Computed values

With rev-vdW-DF2, we obtain for ordered SnS₀.₅Se₀.₅ (space group Amm2, orthorhombic) ((001) in-plane biaxial strain of -1.5%) a lattice constant a of 4.131 Å, a lattice constant b of 4.123 Å, a lattice constant c of 11.67 Å, a density of 5.819 g/cm³, a mean distance to the nearest neighbour of 2.683 Å and a shortest distance from Se to its first shell of neighbours of 2.750 Å.